Simulation summary

Formula & Symmetry & Functional & Band gap at 300 K, with r2SCAN's phonons [eV] \\
\hline
zircon-type ScAsO4 & #141 & HSE06's gap, shifted by Allen-Heine-Cardona theory (r2SCAN) and a learned potential's expansion (of a structure that only it relaxed) & 5.20 \\